ScNiIrSi2 [No. 119] by r2SCAN -> E_f -0.9 eV atom⁻¹